Calculated properties

Q: What does RPBE//r²SCAN+rVV10 give for the reaction Ga-O-H* + Sn(NMe2)4 → Ga-O-Sn(NMe2)3* + HNMe2 (next cycle's ligand exchange; following O-H* + GaMe3 → O-GaMe2* + CH4 and then O-GaMe2* + H2O → O-GaMe(OH)* + CH4 and then O-GaMe(OH)* + H2O → O-Ga(OH)2* + CH4; the grafted Ga is bonded to one O and one OH of the surface) on α-cristobalite SiO2(101) with 4.9 single silanols per nm² (1.63 nm² cell) (remark: r2SCAN+rVV10 missed its lab check on barriers; a barrierless path may exist; a lower path may exist; the starting surface has a lower form)?
A: The intrinsic activation energy (adsorbed state to transition state) is 0.43 eV, the E(TS) − E(separated reactants) is 0.12 eV, the reverse activation barrier Ea,r with respect to the adsorbed products is 0.87 eV and the overall kinetic barrier (largest E_later − E_earlier over all pairs of states, counting desorption) is 0.43 eV.

Task: estimate the RPBE//r²SCAN+rVV10 result for the etch step (*Ge)2(*GeCl)GeCl + MeOH(g) → (*Ge)2(*GeCl)Ge(OCH3) + HCl(g) (MeOH replacing Cl) on dimerized Ge(100)-(2×1) with one terminal Ge-Cl bond per dimer atom (periodic slab with a lateral area of 1.28 nm²) (remark: r2SCAN+rVV10 missed its lab check on barriers; the saddle may be that of another motion).
Answer: barrier height ΔE‡ above the adsorbed pre-reaction complex 0.72 eV and reverse activation barrier with respect to the adsorbed final state 0.43 eV

Task: estimate the r²SCAN+rVV10 result for the reaction SiH2Cl2(g) → SiHCl2* + H* (dissociative adsorption; SiHCl2 goes to the Sn atom and H to the Ge atom) at the two atoms of one dimer (bare Ge and bare Sn) on otherwise H-passivated Ge(001)-2×1 surface (2.56 nm² slab cell) (remark: this method missed its lab check on barriers; one fragment hasn't reached its own site; the saddle may be that of another motion).
Answer: activation barrier relative to an intermediate 0.56 eV, apparent barrier referenced to separated reactants 0.04 eV and overall activation energy, largest rise from any state to a later one 0.56 eV

Task: estimate the HSE06-D3(BJ)//r²SCAN+rVV10 result for the reaction SiH3CH3(g) + H* → SiH2CH3* + H2(g) (exchange with a surface group; the two bonds swap partners) at a surface Si atom on H-covered Si(111) (1.15 nm² cell) (remark: not checked against measurements).
Answer: ΔE‡ (from the adsorbed state) 2.37 eV, apparent barrier referenced to separated reactants 2.12 eV, Eb,rev referenced to the adsorbed products 2.51 eV and overall kinetic barrier for reaction and desorption (largest cumulative climb between any state and a later one) 2.37 eV

Q: What does HSE06-D3(BJ)//r²SCAN+rVV10 give for the reaction H2(g) + Cl* → H* + HCl(g) (exchange with a surface group; the molecule's H atom bonds to the surface group's Cl atom, and the rest of the molecule stays on the surface) at a surface In atom at the trench's edge on β2(2×4) reconstruction of otherwise bare InAs(001) (H on an adjacent As, 2.96 nm² surface cell) (remark: not checked against measurements)?
A: The ΔE‡ (from the adsorbed state) is 1.08 eV, the apparent barrier referenced to separated reactants is 0.98 eV, the Eb,rev referenced to the adsorbed products is 0.12 eV and the overall kinetic barrier for reaction and desorption (largest cumulative climb between any state and a later one) is 1.31 eV.

Task: estimate the rev-vdW-DF2//r²SCAN+rVV10 result for the reaction C2H2(g) → C2H2* (addition to dangling bonds; one C atom bonds to each site) at two top atoms that face each other across a trough (bare Ge and bare Ge) on otherwise H-covered Si(110) (1.25 nm² cell) (remark: r2SCAN+rVV10 missed its lab check on barriers; a lower path may exist).
Answer: ΔE‡ (from the adsorbed state) 0.07 eV, apparent barrier referenced to separated reactants -0.07 eV, activation energy of the reverse reaction 2.06 eV and overall activation energy, largest rise from any state to a later one 0.07 eV

Q: What does r²SCAN+rVV10 give for the reaction Ga(CH3)3(g) → Ga(CH3)2* + CH3* (dissociative adsorption; Ga(CH3)2 goes to the N atom and CH3 to the Ga atom) at two bonded surface atoms (bare Ga and bare N) on clean GaAs (110) facet (1.35 nm² slab cell) (remark: this method missed its lab check on barriers; no saddle was found; the barrier from the intact adsorbed state is unknown)?
A: The Ea (relative to the path's starting point) is 0.00 eV.

Q: What does r²SCAN+rVV10 give for the reaction OH* + H2O2 → OOH* + H2O (surface group's replacement) on anatase TiO2(001) with a terminal hydroxyl coverage of 4.7 OH/nm² (1.28 nm² slab cell) (remark: not checked against measurements; a higher saddle may lie on the way)?
A: The ΔE‡ (from the adsorbed state) is 0.57 eV, the apparent barrier referenced to separated reactants is -0.32 eV, the Eb,rev referenced to the adsorbed products is 0.46 eV and the overall kinetic barrier for reaction and desorption (largest cumulative climb between any state and a later one) is 0.83 eV.